First-principles data

Formula & Space group & System & Method & Remark & Result \\
\hline
YIr$_3$Si$_2$ (yttrium iridium silicide) & P6/mmm, hexagonal & - & LDA & - & N(E) within ~0.2 eV of E$_F$ 0.306 states/eV per atom \\
Hf$_2$ZrSe$_4$Te$_2$ & P$\bar{3}$m1, trigonal & under biaxial strain of +1.5% in the (0001) plane & SCAN+rVV10 & - & N(E) within ~0.2 eV of E$_F$ 0.099 states/eV per atom; energy relative to the unstrained structure 3.474 meV atom⁻¹; mean biaxial stress (tension positive) 1.466 GPa \\
Ta-Rh compound TaRh$_5$ & Cmmm, orthorhombic & under biaxial strain of +1% in the (010) plane & HSE06 & - & N(E) within ~0.2 eV of E$_F$ 0.494 states/eV per atom; energy relative to the unstrained structure 3.926 meV atom⁻¹; mean biaxial stress (tension positive) 4.381 GPa \\
Ta-Nb-Ru-Co compound TaNbRuCo$_3$ & R3m, rhombohedral & - & r²SCAN & - & N(E) within ~0.2 eV of E$_F$ 0.941 states/eV per atom; DOS spin polarization near E$_F$ -0.27 %; maximum site-projected spin moment 1.506 μ_B \\
Ca$_3$Hg$_2$AsP$_3$ & Cm, monoclinic & - & r²SCAN & - & N(E) within ~0.2 eV of E$_F$ 0.055 states/eV per atom \\
Nb2MoCu & P4/mmm & - & WC & - & N(E) within ~0.2 eV of E$_F$ 0.833 states/eV per atom; average Fermi velocity 3.491 10⁵ m/s \\
CaInF6 & Fm-3m & +3% biaxial strain in the (001) plane & r²SCAN & doubtful: the average over energy may be far from the value at the Fermi level itself, and can even change the other way & N(E) within ~0.2 eV of E$_F$ 1.819 states/eV per atom \\
ZrTaS$_2$Te$_2$ & P3m1, trigonal & [1$\bar{1}$00] axis strained by -3.6%, remaining dimensions unchanged & SOGGA & - & N(E) within ~0.2 eV of E$_F$ 0.577 states/eV per atom \\